Computed values

We ran DFT (r2SCAN) on KZnCO3F (space group P-6c2, hexagonal) and found that its K phonon band center is 138 cm-1, its Zn phonon band center is 181 cm-1, its C phonon band center is 1016 cm-1, its O phonon band center is 523 cm-1 and its F phonon band center is 214 cm-1.
When Fe4MnZnO8 (space group F-43m, cubic) is calculated with r2SCAN+U, the Zn phonon band center is 181 cm-1, the Mn phonon band center is 215 cm-1, the Fe phonon band center is 246 cm-1 and the O phonon band center is 437 cm-1.
We ran DFT (r2SCAN) on CuSeO4·H2O (space group P-1) and found that its Cu phonon band center is 195 cm-1, its H phonon band center is 1687 cm-1, its Se phonon band center is 332 cm-1 and its O phonon band center is 447 cm-1.
When Ru4Sr4O11 (space group P1, triclinic) is calculated with DFT (r2SCAN), the Sr phonon band center is 128 cm-1, the Ru phonon band center is 227 cm-1 and the O phonon band center is 375 cm-1.
We ran r2SCAN+rVV10 on In2ZnTe2S2 (space group P1, triclinic) and found that its Zn phonon band center is 139 cm-1, its In phonon band center is 121 cm-1, its Te phonon band center is 109 cm-1 and its S phonon band center is 240 cm-1.
We ran r2SCAN+rVV10 on Cd2HgMgS4 (space group I-42m, tetragonal) and found that its Mg phonon band center is 261 cm-1, its Hg phonon band center is 57 cm-1, its Cd phonon band center is 99 cm-1 and its S phonon band center is 247 cm-1.
We ran r2SCAN+rVV10 on GeAsP (space group C2) and found that its Ge phonon band center is 194 cm-1, its As phonon band center is 167 cm-1 and its P phonon band center is 285 cm-1.
We ran r2SCAN+rVV10 on SnZnCu2Te2Se2 (space group C2, monoclinic) and found that its Cu phonon band center is 125 cm-1, its Zn phonon band center is 137 cm-1, its Sn phonon band center is 132 cm-1, its Te phonon band center is 118 cm-1 and its Se phonon band center is 154 cm-1.
When TaTe4 (space group P4/ncc, tetragonal) is calculated with r2SCAN+rVV10, the Ta phonon band center is 133 cm-1 and the Te phonon band center is 111 cm-1.
When Mo2Ag6O7ClF3 (space group P3m1, trigonal) is calculated with DFT (r2SCAN), the Ag phonon band center is 76 cm-1, the Mo phonon band center is 274 cm-1, the O phonon band center is 409 cm-1, the Cl phonon band center is 163 cm-1 and the F phonon band center is 253 cm-1.
When C6H6CuN5 (space group Pmmn, orthorhombic) is calculated with r2SCAN+rVV10, the Cu phonon band center is 131 cm-1, the C phonon band center is 768 cm-1, the N phonon band center is 568 cm-1 and the H phonon band center is 1593 cm-1.
When Fe2CaPN (space group Cmcm, orthorhombic) is calculated with DFT (r2SCAN), the Ca phonon band center is 223 cm-1, the Fe phonon band center is 227 cm-1, the P phonon band center is 309 cm-1 and the N phonon band center is 489 cm-1.
We ran r2SCAN+U on CoBiTeO6 (space group P-31c, trigonal) and found that its Bi phonon band center is 93 cm-1, its Co phonon band center is 343 cm-1, its Te phonon band center is 256 cm-1 and its O phonon band center is 463 cm-1.
We ran DFT (r2SCAN) on Ga2FeSe4 (space group P-42m, tetragonal) and found that its Fe phonon band center is 178 cm-1, its Ga phonon band center is 173 cm-1 and its Se phonon band center is 151 cm-1.
We ran r2SCAN+U on knorringite (Cr2Mg3Si3O12) and found that its Mg phonon band center is 222 cm-1, its Cr phonon band center is 346 cm-1, its Si phonon band center is 585 cm-1 and its O phonon band center is 507 cm-1.
When Ir3Ba4O10 (space group Cmce, orthorhombic) is calculated with DFT (r2SCAN), the mean vibrational frequency is 285 cm-1, the Debye temperature from the mean lattice vibrational frequency is 547 K, the width of the widest forbidden frequency range between phonon bands is 61 cm-1, the energy of zero-point lattice vibrations is 53.1 meV per atom and the heat capacity per unit mass at constant volume and 298 K is 0.272 kJ/(kg K).
When FeB-type LaSi is calculated with DFT (r2SCAN), the La phonon band center is 102 cm-1 and the Si phonon band center is 232 cm-1.
We ran r2SCAN+rVV10 on ScLaSe3 (space group Pnma, orthorhombic) and found that its La phonon band center is 95 cm-1, its Sc phonon band center is 205 cm-1 and its Se phonon band center is 138 cm-1.
When KNaGeO3 (space group Pna21) is calculated with DFT (r2SCAN), the K phonon band center is 122 cm-1, the Na phonon band center is 207 cm-1, the Ge phonon band center is 291 cm-1 and the O phonon band center is 423 cm-1.
We ran r2SCAN+U on orthorhombic MnErO3 and found that its Er phonon band center is 131 cm-1, its Mn phonon band center is 294 cm-1 and its O phonon band center is 424 cm-1.
When HfVSi2O7 (space group C2) is calculated with r2SCAN+U, the Hf phonon band center is 161 cm-1, the V phonon band center is 229 cm-1, the Si phonon band center is 595 cm-1 and the O phonon band center is 507 cm-1.
When ScYLa2O6 (space group P2_1/c, monoclinic) is calculated with DFT (r2SCAN), the La phonon band center is 127 cm-1, the Y phonon band center is 206 cm-1, the Sc phonon band center is 287 cm-1 and the O phonon band center is 363 cm-1.
We ran DFT (r2SCAN) on Cs2PbN2O6Cl2 (space group I4_1/amd, tetragonal) and found that its Cs phonon band center is 49 cm-1, its Pb phonon band center is 69 cm-1, its N phonon band center is 927 cm-1, its Cl phonon band center is 118 cm-1 and its O phonon band center is 450 cm-1.
We ran DFT (r2SCAN) on MgSr (space group Pm-3m, cubic) and found that its Sr phonon band center is 84 cm-1 and its Mg phonon band center is 135 cm-1.